DFT results

| compound | space group | theory | result |
|---|---|---|---|
| hexagonal PtTi4N3 | P63/mmc | r2SCAN meta-GGA | ρ_calc 8.05 g/cc; cohesion energy 6.50 eV per atom; density of states at the Fermi level 0.474 per eV per atom |
| Na3Mn2P3 | P21/m | r2SCAN meta-GGA | ρ_calc 2.71 g/cc; formation energy ΔEcp relative to the most competing phases 150 meV/atom; cohesion energy 2.99 eV per atom; density of states at the Fermi level 0.16 per eV per atom |
| Rh5AuC4 | P21/m | r2SCAN meta-GGA | ρ_calc 10.04 g/cc; formation energy ΔEcp relative to the most competing phases 115 meV/atom; cohesion energy 5.99 eV per atom; density of states at the Fermi level 0.73 per eV per atom |
| orthorhombic MnV4O5 | Cmc21 | r2SCAN+U | ρ_calc 5.50 g/cc |